Crystal, Symmetry, Functional, γ_surf [J m⁻²]
Zr2Zn3Al(1 0 2), Pmm2, DFT-r2SCAN, 1.6